| Crystal | Space group | Method | Calculated E_gap [eV] |
|---|---|---|---|
| magnesium zirconium trioxide | R-3c | r2SCANh | 5.64 |